Relaxed structures from a DFT study of interstitial Si at the C core of the 90° Shockley partial in SiC (F-43m)

They can include metastable forms and reference structures, such as a clean host or a free molecule. Learned potentials proposed many of the starting structures, and made any amorphous part.

The defect in the dipole's cell (C288Si289, charge +2), relaxed in r2SCAN:
577
Lattice="15.0888 -15.1411 0.0158 16.9147 15.1411 -0.0209 0 0 12.3218" pbc="T T T"
C 15.72 -12.923 0.031
Si 17.468 -12.284 0.023
C 12.058 -10.408 0.022
C 17.4 -10.396 0.011
Si 13.844 -9.772 0.017
C 8.441 -7.877 0.021
C 13.822 -7.878 0.008
Si 10.24 -7.233 0.008
Si 22.697 -4.804 0.009
Si 6.598 -4.691 0.014
C 22.75 -2.899 0.007
C 27.833 -2.901 0.012
C 6.522 -2.803 0.01
Si 2.876 -2.195 0.023
C 29.375 -0.332 0.004
Si 0.831 0.326 0.036
Si 27.593 0.267 -0.002
Si 6.052 0.359 0.021
C 27.273 2.162 0.036
Si 29.061 2.841 0.019
C 23.545 4.684 0.02
Si 25.353 5.342 0.012
Si 14.626 5.388 -0.009
Si 19.944 5.371 -0.003
C 14.631 7.267 -0.004
C 19.964 7.261 -0.002
Si 11.101 7.857 -0.001
Si 16.396 7.896 -0.004
Si 21.755 7.891 0.002
C 11.074 9.731 0.017
C 16.357 9.782 -0.001
C 21.729 9.789 -0.003
Si 12.824 10.366 -0.001
Si 18.125 10.414 -0.002
C 18.028 12.301 0.001
Si 14.471 12.913 0
Si 24.521 -2.31 0.143
C 2.626 -0.308 0.051
Si 10.912 0.502 0.13
Si 23.523 2.771 0.059
C 25.103 -0.488 0.701
Si 8.814 0.503 1.163
C 9.406 -2.731 1.448
C 26.597 -0.491 1.399
C 22.12 -0.388 1.443
C 20.034 -10.371 1.528
Si 16.509 -9.772 1.55
C 16.488 -7.885 1.543
C 21.775 -7.89 1.526
Si 18.257 -7.257 1.537
Si 23.546 -7.311 1.534
Si 12.927 -7.25 1.549
C 23.54 -5.459 1.536
C 18.282 -5.372 1.532
C 7.547 -5.294 1.55
C 12.959 -5.349 1.545
Si 20.052 -4.765 1.53
Si 9.364 -4.656 1.509
Si 14.76 -4.729 1.54
C 20.125 -2.874 1.517
C 14.862 -2.834 1.539
Si 21.892 -2.285 1.525
Si 16.668 -2.205 1.527
Si 11.331 -2.149 1.522
C 16.897 -0.315 1.52
Si 13.493 0.334 1.55
Si 18.692 0.32 1.495
C 3.267 2.227 1.542
C 13.647 2.225 1.53
C 18.943 2.206 1.519
C 8.452 2.315 1.462
Si 20.768 2.828 1.525
Si 4.988 2.899 1.519
Si 10.202 2.941 1.516
Si 15.419 2.859 1.53
C 15.493 4.746 1.532
C 20.84 4.722 1.536
C 26.242 4.671 1.548
C 10.224 4.788 1.526
Si 6.699 5.392 1.5
Si 11.988 5.384 1.53
Si 17.27 5.378 1.532
C 11.986 7.252 1.537
C 17.287 7.266 1.537
C 22.665 7.257 1.546
Si 13.743 7.883 1.538
Si 19.067 7.899 1.539
C 13.704 9.763 1.545
C 19.037 9.791 1.54
Si 15.457 10.403 1.541
Si 20.82 10.432 1.539
C 15.359 12.289 1.543
Si 17.105 12.934 1.54
C 16.884 14.825 1.546
C 13.056 -12.931 1.572
Si 14.823 -12.292 1.567
C 14.74 -10.404 1.556
Si 11.135 -9.795 1.561
C 11.128 -7.882 1.551
Si 7.544 -7.222 1.561
Si 25.286 -4.847 1.597
C 3.824 -2.814 1.564
Si 26.964 -2.331 1.572
Si 5.61 -2.144 1.573
C 5.341 -0.259 1.62
C 11.754 -0.298 1.583
Si 3.489 0.343 1.578
Si 30.172 0.317 1.557
C 24.36 2.118 1.639
Si 26.271 2.739 1.57
Si 22.649 5.343 1.56
C 25.257 -3.003 1.673
Si 23.86 0.253 1.834
C 9.092 -0.277 2.89
C 22.653 -3.045 3.044
Si 8.598 -2.102 3.021
C 19.507 -0.338 3.033
Si 21.283 0.27 2.954
Si 27.38 0.269 3.044
Si 7.581 2.938 3.011
C 7.582 4.792 3.033
C 15.72 -12.925 3.103
Si 17.471 -12.288 3.1
C 12.051 -10.417 3.098
C 17.396 -10.404 3.088
Si 13.837 -9.778 3.093
Si 19.15 -9.769 3.078
C 8.441 -7.878 3.099
C 13.82 -7.885 3.087
C 19.127 -7.896 3.075
Si 15.603 -7.258 3.082
Si 20.889 -7.292 3.067
Si 10.236 -7.223 3.087
C 15.635 -5.366 3.077
C 20.891 -5.431 3.066
C 10.253 -5.298 3.072
Si 22.657 -4.876 3.062
Si 12.075 -4.7 3.085
Si 17.415 -4.742 3.071
Si 6.651 -4.633 3.096
C 17.511 -2.85 3.064
C 27.827 -2.89 3.125
C 12.157 -2.802 3.092
C 6.644 -2.669 3.095
Si 2.866 -2.197 3.098
Si 14.009 -2.188 3.083
Si 19.29 -2.234 3.053
C 2.624 -0.308 3.099
C 14.284 -0.303 3.107
C 29.256 -0.329 3.063
Si 0.827 0.325 3.092
Si 10.862 0.348 3.086
Si 16.081 0.33 3.08
C 11.017 2.237 3.052
C 16.279 2.218 3.071
C 21.642 2.156 3.076
C 27.241 2.168 3.086
C 5.826 2.346 3.07
Si 29.039 2.827 3.08
Si 12.787 2.86 3.066
Si 18.073 2.854 3.064
C 12.846 4.742 3.07
C 18.156 4.743 3.073
C 23.541 4.694 3.12
Si 25.353 5.341 3.091
Si 9.345 5.384 3.059
Si 14.614 5.373 3.073
Si 19.95 5.374 3.076
C 9.341 7.235 3.06
C 14.623 7.257 3.078
C 19.974 7.272 3.079
Si 11.104 7.843 3.083
Si 16.391 7.892 3.077
Si 21.771 7.91 3.085
C 11.083 9.7 3.103
C 16.353 9.778 3.08
C 21.761 9.83 3.079
Si 12.817 10.367 3.094
Si 18.12 10.412 3.079
C 18.021 12.299 3.077
Si 14.453 12.923 3.08
Si 24.325 -2.356 3.194
Si 6.017 0.497 3.22
Si 23.519 2.784 3.16
C 23.758 -0.518 3.586
C 22.255 -0.548 4.303
Si 8.108 0.507 4.251
C 8.441 2.317 4.546
C 13.049 -12.928 4.638
Si 14.82 -12.295 4.639
C 14.738 -10.406 4.633
C 20.029 -10.373 4.626
Si 11.157 -9.769 4.637
Si 16.506 -9.777 4.628
C 11.14 -7.865 4.627
C 16.483 -7.89 4.622
C 21.773 -7.9 4.606
Si 18.25 -7.269 4.615
Si 23.547 -7.321 4.609
Si 7.545 -7.221 4.639
Si 12.935 -7.242 4.626
C 23.539 -5.477 4.601
C 18.269 -5.387 4.611
C 7.548 -5.297 4.635
C 12.966 -5.347 4.619
Si 20.037 -4.798 4.603
Si 25.281 -4.837 4.644
Si 9.362 -4.657 4.624
Si 14.766 -4.728 4.617
C 20.098 -2.915 4.59
C 3.805 -2.832 4.631
C 14.875 -2.838 4.616
C 9.4 -2.731 4.619
Si 21.86 -2.389 4.559
Si 16.679 -2.208 4.608
Si 5.574 -2.145 4.633
Si 11.289 -2.149 4.647
C 16.931 -0.318 4.615
Si 13.425 0.347 4.642
Si 18.719 0.321 4.579
Si 30.157 0.32 4.605
C 3.256 2.225 4.629
C 13.633 2.229 4.612
C 18.949 2.208 4.609
Si 20.767 2.846 4.593
Si 26.348 2.823 4.641
Si 4.981 2.901 4.621
Si 10.195 2.898 4.591
Si 15.415 2.857 4.609
C 15.49 4.745 4.613
C 20.842 4.732 4.621
C 26.282 4.721 4.628
C 10.217 4.764 4.598
Si 22.656 5.349 4.648
Si 6.698 5.382 4.583
Si 11.982 5.372 4.612
Si 17.268 5.377 4.613
C 11.984 7.24 4.62
C 17.285 7.264 4.617
C 22.667 7.26 4.633
Si 13.741 7.88 4.62
Si 19.066 7.895 4.619
C 13.705 9.761 4.628
C 19.033 9.785 4.618
Si 15.457 10.407 4.62
Si 20.813 10.424 4.618
C 15.361 12.296 4.619
Si 17.107 12.937 4.616
C 16.887 14.829 4.605
C 25.233 -2.968 4.68
Si 26.918 -2.251 4.651
C 26.636 -0.355 4.654
C 5.164 -0.285 4.686
C 11.571 -0.266 4.69
Si 3.422 0.333 4.656
C 24.549 2.155 4.688
Si 24.815 0.27 4.825
Si 21.45 0.331 5.832
C 7.826 -0.285 5.961
Si 20.889 -7.298 6.146
C 20.893 -5.435 6.145
Si 22.669 -4.899 6.129
C 22.681 -3.07 6.095
C 17.525 -2.847 6.148
Si 19.317 -2.249 6.127
Si 8.317 -2.136 6.094
C 19.65 -0.345 6.092
Si 16.081 0.331 6.143
C 16.277 2.219 6.149
C 21.718 2.171 6.118
C 5.876 2.252 6.146
C 11.071 2.348 6.147
Si 7.589 2.927 6.098
Si 18.072 2.856 6.144
C 7.58 4.783 6.12
Si 9.345 5.377 6.137
C 9.339 7.234 6.141
C 15.713 -12.925 6.183
Si 17.462 -12.289 6.179
C 12.069 -10.394 6.179
C 17.393 -10.404 6.169
Si 13.85 -9.766 6.175
Si 19.144 -9.76 6.159
C 8.447 -7.868 6.181
C 13.826 -7.874 6.168
C 19.123 -7.891 6.156
Si 15.607 -7.254 6.163
Si 10.248 -7.224 6.167
C 15.636 -5.361 6.16
C 10.271 -5.318 6.151
Si 6.599 -4.691 6.175
Si 12.088 -4.707 6.16
Si 17.417 -4.745 6.152
C 27.82 -2.868 6.182
C 6.522 -2.803 6.17
C 12.191 -2.817 6.157
Si 24.378 -2.37 6.212
Si 2.874 -2.194 6.18
Si 14.024 -2.192 6.156
C 2.618 -0.308 6.203
C 14.29 -0.307 6.156
C 29.351 -0.318 6.159
Si 0.818 0.325 6.181
Si 27.562 0.314 6.156
Si 6.052 0.358 6.181
C 27.295 2.206 6.176
Si 23.612 2.756 6.204
Si 12.82 2.906 6.152
Si 29.074 2.854 6.165
C 18.153 4.741 6.153
C 23.572 4.677 6.191
C 12.865 4.773 6.155
Si 14.624 5.389 6.154
Si 19.947 5.368 6.159
Si 25.373 5.357 6.17
C 14.631 7.268 6.159
C 19.965 7.259 6.161
Si 11.101 7.85 6.156
Si 16.395 7.899 6.157
Si 21.757 7.892 6.169
C 11.074 9.719 6.167
C 16.357 9.785 6.159
C 21.73 9.79 6.161
Si 12.815 10.383 6.163
Si 18.124 10.416 6.158
C 18.027 12.303 6.157
Si 14.463 12.929 6.156
Si 10.91 0.504 6.293
C 24.221 -0.498 6.408
Si 8.812 0.505 7.325
C 9.407 -2.729 7.609
Si 22.734 -0.509 7.621
Si 18.75 0.326 7.637
C 8.45 2.318 7.624
C 13.064 -12.921 7.729
Si 14.829 -12.289 7.724
C 14.744 -10.401 7.716
C 20.032 -10.374 7.689
Si 11.172 -9.756 7.722
Si 16.51 -9.775 7.71
C 11.146 -7.856 7.712
C 16.484 -7.89 7.704
C 21.774 -7.895 7.688
Si 18.249 -7.274 7.698
Si 23.547 -7.314 7.697
Si 7.548 -7.221 7.723
Si 12.941 -7.234 7.71
C 23.536 -5.459 7.698
C 18.265 -5.395 7.694
C 7.549 -5.293 7.711
C 12.968 -5.338 7.706
Si 20.03 -4.82 7.688
Si 25.288 -4.839 7.723
Si 9.366 -4.654 7.67
Si 14.768 -4.722 7.701
C 25.254 -2.964 7.738
C 20.088 -2.939 7.681
C 3.823 -2.812 7.723
C 14.875 -2.829 7.7
Si 21.874 -2.564 7.674
Si 16.685 -2.202 7.687
Si 26.961 -2.249 7.729
Si 5.609 -2.144 7.733
Si 11.332 -2.147 7.683
C 11.753 -0.296 7.743
C 16.939 -0.313 7.672
C 26.822 -0.346 7.738
Si 3.485 0.342 7.733
Si 13.492 0.336 7.71
Si 30.195 0.327 7.707
C 3.263 2.226 7.701
C 13.646 2.227 7.692
C 18.967 2.207 7.674
Si 20.794 2.825 7.673
Si 4.985 2.897 7.679
Si 10.2 2.946 7.678
Si 15.419 2.861 7.69
Si 26.394 2.85 7.729
C 15.493 4.747 7.693
C 20.854 4.715 7.692
C 26.296 4.737 7.712
C 10.221 4.796 7.689
Si 22.669 5.328 7.722
Si 6.698 5.388 7.662
Si 11.986 5.389 7.693
Si 17.27 5.38 7.692
C 22.672 7.249 7.71
C 11.983 7.257 7.7
C 17.287 7.268 7.697
Si 13.741 7.888 7.698
Si 19.067 7.9 7.699
C 13.703 9.771 7.702
C 19.037 9.793 7.699
Si 15.457 10.409 7.699
Si 20.819 10.434 7.7
C 15.362 12.297 7.697
Si 17.11 12.938 7.696
C 16.897 14.828 7.697
C 5.338 -0.258 7.779
Si 25.096 0.281 7.802
C 24.602 2.135 7.773
C 23.987 -0.535 9.07
C 9.091 -0.276 9.051
Si 19.152 -9.77 9.24
C 13.83 -7.873 9.25
C 19.128 -7.897 9.238
Si 15.61 -7.252 9.245
Si 20.891 -7.299 9.233
Si 10.243 -7.215 9.249
C 15.641 -5.36 9.24
C 20.893 -5.437 9.234
C 10.256 -5.293 9.233
Si 12.078 -4.695 9.246
Si 17.42 -4.741 9.234
C 17.526 -2.845 9.229
Si 14.014 -2.185 9.242
Si 19.31 -2.24 9.218
Si 8.598 -2.102 9.182
C 19.553 -0.335 9.185
Si 10.861 0.349 9.245
Si 16.09 0.332 9.228
Si 21.279 0.375 9.234
C 11.016 2.239 9.213
C 16.284 2.219 9.224
C 21.684 2.194 9.243
C 5.824 2.348 9.231
Si 7.58 2.942 9.173
Si 12.786 2.862 9.226
Si 18.079 2.855 9.218
C 12.845 4.745 9.231
C 18.159 4.743 9.228
C 7.582 4.797 9.198
Si 9.345 5.393 9.225
Si 14.614 5.375 9.232
Si 19.954 5.371 9.232
C 9.339 7.25 9.231
C 14.624 7.258 9.235
C 19.976 7.27 9.236
Si 11.101 7.862 9.242
Si 16.391 7.893 9.236
Si 21.773 7.909 9.243
C 16.354 9.78 9.238
C 21.761 9.829 9.239
Si 12.822 10.383 9.245
Si 18.121 10.413 9.238
C 18.022 12.301 9.236
Si 14.479 12.931 9.242
C 15.721 -12.923 9.266
Si 17.472 -12.288 9.262
C 12.075 -10.392 9.263
C 17.398 -10.404 9.251
Si 13.855 -9.764 9.257
C 8.446 -7.872 9.262
Si 22.668 -4.912 9.26
Si 6.651 -4.633 9.257
C 22.679 -3.086 9.272
C 27.838 -2.87 9.262
C 12.16 -2.799 9.252
C 6.644 -2.668 9.256
Si 24.382 -2.448 9.267
Si 2.868 -2.196 9.258
C 2.629 -0.306 9.259
C 14.291 -0.301 9.26
C 29.383 -0.315 9.264
Si 0.835 0.327 9.252
Si 27.599 0.324 9.273
C 27.309 2.212 9.27
Si 23.613 2.723 9.303
Si 29.086 2.859 9.254
C 23.575 4.655 9.27
Si 25.373 5.351 9.253
C 11.076 9.734 9.254
Si 6.015 0.498 9.381
C 23.569 -0.311 10.387
Si 8.107 0.508 10.411
C 22.162 -0.435 10.691
C 8.441 2.318 10.708
Si 6.701 5.39 10.749
C 13.066 -12.924 10.82
Si 14.832 -12.288 10.811
C 14.746 -10.4 10.799
C 20.032 -10.368 10.79
Si 11.164 -9.765 10.802
Si 16.513 -9.771 10.792
C 11.141 -7.864 10.789
C 16.49 -7.883 10.785
C 21.779 -7.888 10.774
Si 18.258 -7.26 10.778
Si 23.552 -7.306 10.793
Si 7.545 -7.223 10.8
Si 12.937 -7.24 10.788
C 23.55 -5.452 10.804
C 18.281 -5.374 10.775
C 7.547 -5.297 10.797
C 12.967 -5.346 10.781
Si 20.051 -4.781 10.772
Si 25.29 -4.812 10.817
Si 9.362 -4.657 10.785
Si 14.767 -4.726 10.779
C 20.122 -2.886 10.768
C 25.253 -2.918 10.834
C 3.805 -2.831 10.792
C 14.875 -2.836 10.775
C 9.399 -2.731 10.779
Si 21.889 -2.373 10.774
Si 16.678 -2.205 10.768
Si 26.962 -2.249 10.797
Si 5.574 -2.145 10.794
Si 11.289 -2.149 10.807
C 26.742 -0.354 10.771
C 5.164 -0.284 10.849
C 11.573 -0.266 10.847
C 16.924 -0.316 10.76
Si 3.422 0.334 10.82
Si 13.427 0.346 10.796
Si 18.706 0.327 10.751
Si 30.222 0.325 10.795
C 3.257 2.228 10.792
C 13.635 2.228 10.769
C 18.949 2.211 10.757
Si 26.381 2.829 10.815
Si 4.982 2.904 10.784
Si 10.195 2.9 10.751
Si 15.416 2.857 10.764
Si 20.766 2.854 10.776
C 15.491 4.744 10.77
C 20.841 4.735 10.777
C 26.285 4.722 10.795
C 10.218 4.766 10.759
Si 22.657 5.338 10.793
Si 11.981 5.378 10.772
Si 17.27 5.376 10.77
C 11.982 7.251 10.778
C 17.286 7.264 10.775
C 22.668 7.253 10.784
Si 13.743 7.88 10.776
Si 19.066 7.895 10.777
C 13.708 9.759 10.779
C 19.032 9.785 10.777
Si 15.461 10.403 10.78
Si 20.813 10.424 10.777
C 15.37 12.292 10.781
Si 17.117 12.936 10.781
C 16.926 14.829 10.784
C 24.573 2.132 10.903
Si 25.058 0.306 11.322
C 7.826 -0.285 12.121
Si 19.152 -9.747 12.322
C 19.137 -7.871 12.318
Si 15.606 -7.253 12.326
Si 20.905 -7.265 12.313
C 15.636 -5.361 12.321
C 20.923 -5.383 12.313
C 10.268 -5.324 12.313
Si 12.084 -4.711 12.321
Si 17.418 -4.738 12.316
C 12.187 -2.82 12.316
C 17.517 -2.845 12.309
Si 14.019 -2.194 12.315
Si 19.299 -2.223 12.305
Si 8.317 -2.137 12.254
C 14.284 -0.31 12.312
C 19.549 -0.331 12.268
Si 16.072 0.33 12.299
Si 21.354 0.286 12.27
C 16.274 2.217 12.305
C 21.657 2.168 12.29
C 5.877 2.253 12.307
C 11.073 2.346 12.306
Si 7.591 2.928 12.26
Si 12.822 2.905 12.31
Si 18.068 2.854 12.303
C 18.152 4.741 12.311
C 7.582 4.784 12.283
C 12.866 4.773 12.313
Si 9.348 5.376 12.3
C 9.344 7.231 12.308
